Simulation summary

According to r²SCAN, VCa₅P₄ (R3̄m) has a formation energy of -0.97 eV per atom.

At the r²SCAN level, Sn₂BaAsN (P1̄) shows a formation energy of -0.50 eV per atom.

At the r²SCAN level, KAlH4 (Pnma) shows a formation energy of -0.27 eV per atom. Experimentally, KAlH4 (Pnma) has a formation enthalpy of -183.7 kJ/mol (single crystal, 298 K).

At the r²SCAN level, SnIn₂Ti (P4/mmm) shows a formation energy of -0.10 eV per atom.

According to r²SCAN, MgMn2Rh2P4 (P21/m) has a formation energy of -0.60 eV per atom.

At the r²SCAN level, AlMn₂Ge₂ (P4/mmm) shows a formation energy of -0.11 eV per atom.

At the r²SCAN level, K2AgMg4Ga4NOF24 (Pm) shows a formation energy of -2.95 eV per atom.

At the r2SCAN+U+rVV10 level, Bi2FeO5 (Cmc21) shows a formation energy of -1.30 eV per atom.

At the r²SCAN level, WNF (P2₁/c) shows a formation energy of -1.31 eV per atom.

At the r2SCAN+U level, ZnFeO2 (Amm2) shows a formation energy of -1.52 eV per atom.

According to r²SCAN, hcp iron monohydride (P6₃/mmc) has a formation energy of 0.07 eV per atom.

At the r²SCAN level, LiFe4N4 (P21/m) shows a formation energy of -0.13 eV per atom.

According to r²SCAN, Ir₂CuO₅ (Pc) has a formation energy of -0.87 eV per atom.

At the r²SCAN level, Zn₂SrAsP (P2/m) shows a formation energy of -0.82 eV per atom.

According to r²SCAN, NiFe₆Mn (P6̄m2) has a formation energy of 0.15 eV per atom.

According to r²SCAN, InCdPd₂Co₂Sc₂ (P4mm) has a formation energy of -0.48 eV per atom.

At the r²SCAN level, HgCuF₇ (C2/c) shows a formation energy of -1.24 eV per atom.

According to r2SCAN+rVV10, Au₂O₃Se₃S (P2₁) has a formation energy of -0.51 eV per atom.

According to r²SCAN, Zn₂MnHf (R3m) has a formation energy of -0.22 eV per atom.

At the r2SCAN+rVV10 level, In₂SbTe₅ (C2/m) shows a formation energy of -0.28 eV per atom.

At the r2SCAN+rVV10 level, Ir₂CoS₅ (C2/m) shows a formation energy of -0.47 eV per atom.

According to r2SCAN+rVV10, GaTl₃Sb₄ (I4̄3m) has a formation energy of 0.15 eV per atom.

According to r2SCAN+U, NbFeBa₄O₈ (P2₁/c) has a formation energy of -2.93 eV per atom.

According to r²SCAN, Al₆ZnPd₆Fe₄Mg₃ (P4/mmm) has a formation energy of -0.54 eV per atom.